Calculations on CsKThBr$_6$ (P$\bar{3}$1c) with r²SCAN+rVV10 shifted to the HSE06 gap yield a direct absorption onset at α = 1 μm⁻¹ of 5.88 eV, a calculated energy difference ΔE (absorption onset minus band gap) of 0.12 eV, a direct absorption onset at α = 10 μm⁻¹ of 5.92 eV, a direct contribution to the absorption coefficient at 589 nm of 0.00 per μm and a theoretical maximum power conversion efficiency of a 0.5 μm thick solar cell from direct absorption of 0.0 %.
Calculations on Mg$_3$NiPd$_2$Ga$_3$ (P$\bar{6}$2m) with DFT-r2SCAN yield a single-crystal elastic constant C11 of 160 GPa, a single-crystal elastic constant C12 of 84.2 GPa, a single-crystal elastic constant C13 of 81.3 GPa, a single-crystal elastic constant C33 of 100 GPa and a single-crystal elastic constant C44 of 56.5 GPa.
With DFT-r2SCAN, we obtain for Y$_4$AgZn$_3$ (R$\bar{3}$m) an average interband ε₂ between 800 and 2500 nm of 18.
With r²SCAN+rVV10, we obtain for C$_{16}$H$_{16}$ClN$_3$O$_4$ (P$\bar{1}$) an E above hull of 282 meV/atom, an energy of cohesion of 4.90 eV atom⁻¹ and a mass per unit volume of 1.52 g/cc.
With r²SCAN+U, we obtain for Mg$_{30}$FeAlO$_{32}$ (P4/mmm) a mean atoms-in-molecules (AIM) charge on Mg of 1.74 e, a mean atoms-in-molecules (AIM) charge on Fe of 0.74 e, a mean atoms-in-molecules (AIM) charge on Al of 2.57 e and a mean atoms-in-molecules (AIM) charge on O of -1.74 e.
With DFT-HSE06, we obtain for Mn$_2$O$_2$Se (I4/mmm) a calculated band gap of 0.00 eV.
With DFT-r2SCAN, we obtain for Ca$_3$Mg$_2$Au$_3$ (P6$_3$/mcm) a NN Ca–Au separation of 2.89 angstrom and a shortest Mg–Mg bond length of 2.99 angstrom.
Calculations on KBi(SO$_4$)Cl$_2$ (P2$_1$2$_1$2$_1$) with DFT-r2SCAN yield a formation energy per atom of -1.64 eV atom⁻¹.